Simulation summary

c-BP, Cr substituting for B (CrB), net charge: +1, number of unpaired electrons: 2 by r2SCAN -> Cr self-force constant (same in all directions) 19.6 eV/Å²
gaseous SiMe3Br⁺, doublet, cation of: bromotrimethylsilane by ωB97X-D3(BJ) -> smallest silicon–carbon internuclear separation (central atom to ligand) 1.833 angstrom, longest Si(center)–C(ligand) distance 2.142 angstrom, Si–Br interatomic distance 2.166 angstrom, min ∠Br-Si-C 93 °, maximum Br-Si-C angle 115 °, smallest angle between two Si–C bonds at the same Si atom 104 °
am-InGaZnO₄, O atom (bonded to 1 In and 2 Ga; 3.03 Å from the defect) at an O vacancy holding one H (charge +1; as H on metal; the missing O was bonded to 3 In and 1 Ga; nearest metals In at 1.9 Å, In at 2.1 Å, Ga at 2.4 Å, In at 2.4 Å and Ga at 3.3 Å) by r2SCAN (remark: such values missed their lab check; a learned potential made the glass; includes a lasting rearrangement of the glass; the sign means little, as η is near 1) -> NQCC C_Q for ¹⁷O 4.57 MHz, EFG tensor asymmetry 0.99
clean C54-TiSi₂(001), C atom (bonded to 3 H and Pt, and to Ti of the surface) of intact adsorbed Pt(MeCp)Me3, coverage = 0.64/nm2 by r2SCAN on r2SCAN+rVV10 geometries (remark: the thin slab distorts; the surface is metastable, as it has a lower form; partly dissociated, with a bond stretched by over 18%; at best metastable, as a reacted form is lower) -> Bader charge on C in the ground state -0.29 e, Bader charge on core-ionised C, counting the hole's positive charge -1.14 e, adsorbate Bader electron gain in the core-hole state (overstates charge transfer) 0.69
pair of neutral Si and Sn atoms in vacuum, lowest electronic state obtained, classical binary collision, repulsive part of the potential only, tin on silicon at rest, incident energy in the lab frame by scalar-relativistic r2SCAN (remark: not checked against measurements; the basis may hold a barely bound electron too tightly) -> nuclear contribution to the stopping cross section at 15680 eV 2830 eV Å²
dissociation of adsorbed CH₃CH(CH₃)NCHCHNH into adsorbed CH₃CH(CH₃)NCHCHN and H on the Ni/Si-terminated NiSi(111) surface by RPBE//rev-vdW-DF2 (remark: not checked against measurements; the surface itself rearranges) -> energy of reaction with all species adsorbed separately -0.04 eV
N dopant at the O site of amorphous Ga-Zn-O with cation ratio Ga:Zn = 1:5 by HSE06 (remark: a learned potential made the glass; not checked against measurements, and a related check on crystals missed) -> SD of the (+1/-1) CTL over sites 0.35 eV, σ[ε(+1/-1) − EV] over sites 0.36 eV
beta-Si3N4 in P63/m, interstitial Au, net spin 0 μB at charge +1 and 1 μB at charge 0 by r2SCAN (remark: such values missed their lab check) -> emission bandwidth at 0 K for electron capture by a center of charge +1 0.63 eV, luminescence band width at 0 K for capture of a hole by the defect with charge 0 0.58 eV
H/Ru(0001) (1 ML, fcc hollow), surface Ru atom (bonded to 2 H and 9 Ru, and to C of the adsorbate; 0.1 Å above the adsorbate-free surface's top heavy atom) beside reacted 3-hexyne (turned into C6H11 (with H from the slab, on H and Ru)), coverage = 0.99/nm2 by r2SCAN on r2SCAN+rVV10 geometries (remark: other products may be lower) -> Bader charge on Ru in the ground state 0.22 e, Bader charge on core-ionised Ru, counting the hole's positive charge -0.12 e
pair of neutral H and Co atoms in vacuum, energetically most favorable electronic state identified by scalar-relativistic r2SCAN -> E(HOMO) at a distance of 0.05 Å -4.14 eV, E(HOMO) at a distance of 0.07 Å -4.32 eV, E(HOMO) at a distance of 0.1 Å -4.23 eV, E(HOMO) at a distance of 0.125 Å -3.91 eV, E(HOMO) at a distance of 0.15 Å -3.65 eV, E(HOMO) at a distance of 0.2 Å -3.33 eV
pseudomorphic Mo overlayer on W(100) by r2SCAN+rVV10 -> ε∥ vs. own bcc (100) (+ tensile, − compressive) 0.6 %
AlN(10-10), with one NH2 on each top Al and one H on each top N, band of the antisymmetric Mo-O stretch of O bonded to Mo (mixed with the twist of NH2 bonded to Al and Mo; one mode per cell) at the reacting site after the step N-H* + MoO2Cl2 → N-MoO2Cl* + HCl, 0.9 nm² cell by PBEsol (remark: the product may have lower forms) -> band position (harmonic approximation) 860 cm-1
Ga and Y co-doped wurtzite AlN (16.7% and 16.7% of cation sites, respectively), 0 GPa, Al₃₂Ga₈Y₈N₄₈ quasirandom supercell, single configuration, one polar domain by HSE06 (remark: the same calculation in r2SCAN+rVV10 missed its lab check) -> piezoelectric tensor component d33 8.8 pm/V, piezoelectric tensor component d31 -3.7 pm/V, piezoelectric tensor component d15 -4.1 pm/V, effective d33,f of a film clamped by its substrate, along c 5.83 pm/V
hydroxylated α-cristobalite SiO₂(101) with 4.9 single silanols per nm², reaction O-WF5* + H2O + H2O → O-WF4(OH)* + HF + H2O (co-reactant's ligand exchange; following O-H* + WF6 → O-WF5* + HF; the grafted W is bonded to one O of the surface), cell cross-section 1.63 nm² parallel to the surface by r2SCAN+rVV10 -> ΔE_ZPE of the intrinsic activation barrier (adsorbed state → TS) -0.04 eV, ZPE(TS) − ZPE(separated reactants) 0.18 eV, zero-point correction to the co-adsorption energy of both molecules before reaction 0.21 eV, ΔZPE of reaction (separated reactants → separated products) -0.02 eV
Al(C2H5)3 adsorbed on Al-terminated θ-CuAl2(001) precovered with 1.1 acac per nm², 1.83 nm² cell, acac: acetylacetonate by rev-vdW-DF2 (remark: this method missed its lab check on clean surfaces; the surface itself rearranges; it may split as it lands; the clean surface's cell may differ in width) -> E_ads − E_ads(clean surface), positive if weaker -0.21 eV
Si₂₈B₆P₄O₇₅ model of BPSG with three B and two P for every 14 Si, reaction P-O + HF → P-F + H-O of one molecule with one P-O bond, P–O scission at a site chosen as representative, 1.56 Å bond, target P bound to 4 O, leaving-group O shared by 1 P and 1 Si with a bridging angle of 134° by r2SCAN+rVV10 (remark: the glass is a bond-switching model; the highest of 2 saddles; the H passes by way of another atom; a higher saddle may lie on the way) -> zero-point energy correction to the transition-state energy relative to the free gas and the empty glass -0.01 eV
3C-SiC, Te substituting for C (TeC), net charge +2 per defect, number density 1 x 10^20/cm^3, scattering by free charge carriers excluded by r2SCAN + T-matrix and Boltzmann transport (remark: this method missed its lab check on dopants that give free carriers; the defect's scattering is probably a little low; may not be converged in the phonon mesh) -> phonon thermal conductivity at 300 K with defect-induced force-constant changes but no mass difference 319 W/(m K)
In-Zn-O in the amorphous phase (In:Zn at. ratio 1:3), Zn atom (bonded to 4 O at 1.97 to 2.00 Å) (the lower in coupling of 2 such), non-defective cell, melt-quench realization 1 by r2SCAN with semicore states (remark: such values missed their lab check; a learned potential made the glass; the sign means little, as η is near 1) -> QCC C_Q for Zn-67 -16.1 MHz
a-In–Ga–Zn–O with cation ratio In:Ga:Zn = 1:3:6, O atom (bonded to 1 Ga and 2 Zn; 3.87 Å from the defect) at interstitial H (charge +1; as a hydroxyl; nearest metals Ga at 2.4 Å, Zn at 2.4 Å, Zn at 2.6 Å, Ga at 3.2 Å and Zn at 3.4 Å) by r2SCAN (remark: such values missed their lab check; a learned potential made the glass) -> NQCC C_Q for ¹⁷O 4.05 MHz, EFG tensor asymmetry 0.59
P substituting for W at the coincidence interface of tetragonal WSi2(110) with Si-terminated 3C-SiC(111), areal solute density 1/0.71 nm⁻², commensurate 4:9 surface cells, θ = 0.2°, ε(SiC) = -1.7%, -2.5% by r2SCAN (remark: this method missed its lab check; an idealized interface, with no sites tried inside the SiC; includes a transfer of charge that parted faces wouldn't have) -> Rice-Wang embrittlement energy per solute atom, signed negative for embrittlers and positive for cohesion enhancers, solute ending up on the SiC fracture surface -3.37 eV, segregation-induced change in W_sep per unit area (solute staying on the SiC fracture surface) -0.76 J m-2
aqueous cleavage of the Ti-N bond of Ti(OOH)(OH)2-NHTi(OH)3 (a cluster model of titanium nitride in peroxide) by HO2⁻ (keeping its O-O bond), extra explicit waters: 3, etchant: 1 M, path: new group binds to the metal first by B3LYP-D4/C-PCM (remark: this method missed its lab check; the metal has fewer neighbors than in many solids, so may react far more easily than its film; the metal may hold too few waters; ωB97M-V's barriers on metals are below measured ones; forms with a further bridge, which can be much lower, were left out) -> Gibbs free energy rise ΔG (25 °C, between the two barrier-defining points of ωB97M-V) 35.7 kJ mol⁻¹
gaseous HfOCl, name: chlorooxohafnium by CCSD(T)//ωB97X-D3(BJ) (remark: not checked against measurements) -> VIE 7.70 eV, IP_ad 7.63 eV, EA (vertical) 2.04 eV, adiabatic electron affinity (EA_a) 2.13 eV, E(neutral) − E(anion) at the anion's equilibrium geometry 2.19 eV
a-In–Ga–Zn–O with cation ratio In:Ga:Zn = 5:1:3, Zn atom (bonded to 4 O; 2.29 Å from the defect) at interstitial H (charge +1; as a hydroxyl; nearest metals Zn at 2.3 Å, In at 2.6 Å, In at 2.7 Å, In at 2.7 Å and Zn at 3.0 Å) by r2SCAN (remark: such values missed their lab check; a learned potential made the glass; the sign means little, as η is near 1) -> QCC C_Q for Zn-67 15.5 MHz, EFG tensor asymmetry 0.94
clean Si0.75Ge0.25(001)-2×1, strained to the lattice of Si (−1.0%), reaction PH3(g) → PH2* + H* (dissociative adsorption) at the two atoms of one dimer (bare Ge and bare Ge), 2.36 nm² cell by transition-state theory on r2SCAN+rVV10 (remark: this method missed its lab check on barriers; one random arrangement of the alloy; the adsorbed state is at another site) -> log10 of the surface reaction rate constant in s⁻¹, starting from the adsorbed state, at 400 °C 4.8, log10 of the surface reaction rate constant in s⁻¹, starting from the adsorbed state, at 600 °C 6.6, log10 of the surface reaction rate constant in s⁻¹, starting from the adsorbed state, at 800 °C 7.7, log10 of the surface reaction rate constant in s⁻¹, starting from the adsorbed state, at 1000 °C 8.5
gaseous WF6(PMe3), name: hexafluoro(trimethylphosphine)tungsten by ωB97M-V//ωB97X-D3(BJ) -> weight of W-centered 5d orbitals in the fragmented anion's excess-electron orbital 65 %, weight of F-centered 2p orbitals in the fragmented anion's excess-electron orbital 28 %, contribution from outside the free atoms' occupied shells to the added electron's orbital in the fragmented anion 7 %, root-mean-square radius of the orbital occupied by the excess electron in the dissociated anion 1.4 angstrom
Cu in Fm-3m, Y on Cu's site at the 1/2⟨110⟩ edge dislocation, Burgers vector 1/2⟨110⟩, line along ⟨112⟩, glide plane (111), one defect per 8.7 Å of line by r2SCAN on PBEsol geometries (remark: this method missed its lab check) -> binding energy to the dislocation (positive = attractive) 0.91 eV
short-circuited capacitor of tetragonal P4mm PbTiO₃(001) with Ir-terminated IrAl(001) electrodes, film: 17 cation layers, termination: TiO₂, electrodes: IrAl (CsCl prototype) strained to the film, model: abrupt single-domain by TASK on r2SCAN+rVV10 geometries (remark: the same calculation in r2SCAN+rVV10 missed its lab check; the electrode is strained by up to 8.3%; carriers spilled into the film in r2SCAN+rVV10, so barriers and fields reflect a pinned band edge, not the interface; includes any change in the interface's bonding) -> electron barrier change ΔΦn upon polarization switching (away from the electrode minus toward it) 1.10 eV
a-SiC:H with 42 at.% H (modeled as Si₄₀C₄₄H₆₀), reaction Si-Si + HF → Si-F + H-Si of one molecule with one Si-Si bond, at one 2.4 Å bond picked for a low transition state, with the attacked Si bonded to 3 C and 1 Si, and the leaving Si to 3 C and 1 Si at angles of 96°, 101° and 118° to the bond, at the transition state by r2SCAN+rVV10 (remark: the glass is a bond-switching model; other bonds change too) -> Bader charge on Si at the site of attack 2.66 e, QTAIM charge of the leaving Si atom 2.49 e, atoms-in-molecules (AIM) net charge of the molecule's fluorine -0.74 e, net Bader charge on the transferring H -0.46 e
gaseous Al(CF3)⁺, doublet, cation of: (trifluoromethyl)aluminium by ωB97X-D3(BJ) -> ZPE 0.357 eV, lowest vibrational frequency in the harmonic approximation 134 cm-1, highest ν_harm 1299 cm-1
pair of neutral Sc and Mo atoms in vacuum, pair energy minus the sum of the isolated-atom energies, lowest state found by scalar-relativistic MP2 (remark: not checked against measurements; far from CCSD(T), as second order isn't enough) -> interatomic potential at 1.3 Å 23.11 eV, interatomic potential at 1.4 Å 12.15 eV, interatomic potential at 1.5 Å 5.404 eV, interatomic potential at 1.6 Å 1.637 eV
pristine Mo(110), reaction [C4H7O]* + Mo(CO)6 → [C4H7O]Mo(CO)5* + CO at a full inhibitor layer of butanal (bound by butanal → C4H7O* + ½ H2; 5.9 per nm²), less one molecule per cell,, cell footprint 1.54 nm² by optB88-vdW//r2SCAN+rVV10 (remark: not checked against measurements) -> final-state energy with products adsorbed, relative to reactants at infinite separation 1.87 eV
reaction of gaseous WCl₆ with 5/3 Si₃H₈(g) to give solid WSi₂, 3 SiCl₂(g) and 20/3 H₂(g) by ωB97M-V with measured sublimation enthalpies and rev-vdW-DF2's formation energy of the solid (remark: this method missed its lab check) -> enthalpy of reaction at 298 K -2.74 eV